Crystal  Space group  Case  Functional  Remark  Transverse orbital magnetoresistance ratio averaged over three axes for field times mean free path of 100 T nm [%]  Transverse orbital magnetoresistance ratio averaged over three axes for field times mean free path of 1000 T nm [%]  Longitudinal orbital magnetoresistance Δρ/ρ at Bℓ = 100 T nm, averaged over three axes [%]  Longitudinal orbital magnetoresistance Δρ/ρ at Bℓ = 1000 T nm, averaged over three axes [%]
CaAuBi  F-43m  r2SCAN structure  HSE06 + Boltzmann transport with a constant mean free path  not checked against measurements; without dispersion, so weakly bound layers or chains may lie too far apart; its Fermi surface is small, so slight doping could change this greatly  8.1  380  7.8  140
monoclinic Y5Ru2  C2/c  r2SCAN structure, axes b < c < a  LAK + Boltzmann transport with a constant mean free path  not checked against measurements  5.5  110  2.8  47
cubic palladium hydride (PdH)  Fm-3m  r2SCAN structure  HSE06 + Boltzmann transport with a constant mean free path  not checked against measurements; the lattice has imaginary phonons at 295 K in one or more functionals  0.033  2.7  0.088  7.9
Pd5CdAs  P4/mmm  r2SCAN structure  r2SCAN + Boltzmann transport with a constant mean free path  not checked against measurements  1.5  41  0.57  12
rhombohedral Ni2AuSn4  R-3m  r2SCAN structure  LAK + Boltzmann transport with a constant mean free path  not checked against measurements  1.3  45  0.80  25
YNiGa2  Cmcm  r2SCAN structure, axes a < c < b  r2SCAN + spin-orbit coupling + Boltzmann transport with a constant mean free path  not checked against measurements  1.3  30  0.24  6.4
L21 CuAuZn2  -  r2SCAN structure  LAK + Boltzmann transport with a constant mean free path  not checked against measurements; the lattice has imaginary phonons at 295 K in one or more functionals  0.47  17  0.20  8.3
D019 MgCd3  P63/mmc  r2SCAN structure  PBEsol + Boltzmann transport with a constant mean free path  not checked against measurements  5.4  110  3.1  44
cubic Li2AuBi  F-43m  r2SCAN structure  r2SCAN + spin-orbit coupling + Boltzmann transport with a constant mean free path  not checked against measurements; the lattice has imaginary phonons at 295 K in one or more functionals  1.8  89  1.3  41
rhombohedral KCu4Sb2  R-3m  r2SCAN structure  PBEsol + Boltzmann transport with a constant mean free path  not checked against measurements  1.8  54  1.4  16
LuAgPb  P-62m  r2SCAN structure  r2SCAN + spin-orbit coupling + Boltzmann transport with a constant mean free path  not checked against measurements  3.5  100  1.0  18
monoclinic niobium ditelluride  C2/m  r2SCAN structure, axes b < c < a  r2SCAN + Boltzmann transport with a constant mean free path  not checked against measurements; without dispersion, so weakly bound layers or chains may lie too far apart  3.4  64  2.3  34
hexagonal titanium phosphide (TiP)  P63/mmc  r2SCAN structure  PBEsol + Boltzmann transport with a constant mean free path  not checked against measurements  2.4  57  1.4  21
orthorhombic SrMg2Pd  Cmcm  r2SCAN structure, axes a < c < b  LAK + Boltzmann transport with a constant mean free path  not checked against measurements  3.3  67  1.3  18
KNi2In9  P6/mmm  r2SCAN structure  HSE06 + Boltzmann transport with a constant mean free path  not checked against measurements  3.2  70  1.4  22
Cu3Au-type Pd3Pb  -  r2SCAN structure  r2SCAN + spin-orbit coupling + Boltzmann transport with a constant mean free path  not checked against measurements  2.6  130  0.86  12